Computed values

| Crystal | Case | Method | Remark | Stable charge across the gap of Si [e] |
|---|---|---|---|---|
| Si dangling bond (backed by two O and one Si) with added Cl near the interface of SiO2 on Si(001) (model 2) | 0.9 Å into the a-SiO$_2$ from interface 1 | HSE06 | one site in one model; shallow levels aren't counted; a lower structure may be missing | 0.00 |
| an O vacancy with added H and F near the interface of HfO2/SiO2 on Si(001) | 0.1 Å into the amorphous SiO2 from interface 1, the upper (001) face of Si against SiO2 | HISS | one site in one model; shallow levels aren't counted | 0.00 |